MgTi2Pt9 intermetallic in P4/mmm was studied in DFT-r2SCAN, where its atomic volume equals 15.1 Å^3/atom.
YCo2SiP in I4mm was studied in DFT-r2SCAN, where its atomic volume equals 14.1 Å^3/atom.